{"formula": "Ga3Mo4Se10S", "sg": "P321, trigonal", "xc": "r2SCAN+rVV10", "atomic volume [Å^3/atom]": 22.2}
{"formula": "Sr2EuMgSi2O8", "sg": "P2/c, monoclinic", "xc": "HSE06", "calculated smallest direct band-gap energy E_g,dir [eV]": 3.04}
{"formula": "cubic perovskite BaMoO3", "sg": "Pm-3m, cubic", "xc": "r2SCAN, from the optical spectrum", "ħω_p (Drude) [eV]": 3.17}
{"formula": "LiZrPdIn", "sg": "F-43m, cubic", "xc": "r²SCAN", "atomic volume [Å^3/atom]": 17.2}
{"formula": "ScGe2SbTe6", "sg": "R3", "case": "temperature: 600, bands: hse06, carriers: electrons, doping: 19", "xc": "strained cells' stresses (r2SCAN+rVV10)", "longitudinal elastic modulus (AMSET input) [GPa]": 47}
{"formula": "MgInGaTe2Se2", "sg": "C2, monoclinic", "xc": "r²SCAN", "ρ_calc [g/cm³]": 4.81, "E_compound − E_competing phases [meV atom⁻¹]": 46, "atomization energy per atom [eV atom⁻¹]": 3.12}
{"formula": "Li5SrMgBi2Sb", "sg": "R3m, rhombohedral", "case": "temperature: 300", "xc": "derived from AMSET without the carriers' screening of phonons (r2SCAN's bands fitted to HSE06's, with spin-orbit coupling), and from the phonons' Boltzmann equation (r2SCAN+rVV10)", "dimensionless figure of merit at 600 K, optimised over electron concentration, with the phonon thermal conductivity scaled from 300 K": 1.15}
{"formula": "Sr3Ta2O8", "sg": "I4_1/a, tetragonal", "case": "(112) face", "xc": "r²SCAN", "remark": "perhaps lowered by a distortion", "surface energy γ [J/m^2]": 0.82}
{"formula": "Bi3As", "sg": "R-3m", "xc": "r2SCAN+rVV10", "total magnetic moment per atom [μB per atom]": 0.00}
{"formula": "InGa3Bi3As", "sg": "R3m, rhombohedral", "xc": "r²SCAN", "heat of formation [eV atom⁻¹]": -0.09}
{"formula": "TiSnF6", "sg": "P1, triclinic", "case": "(1-30) face", "xc": "r²SCAN", "surface energy γ [J/m^2]": 0.17}
{"formula": "Sc3AsSe2", "sg": "Immm, orthorhombic", "xc": "r2SCAN with the coupling to phonons", "linear specific heat coefficient γ_el (r2SCAN, incl. any SOC correction) [mJ/(mol K²)]": 9.65}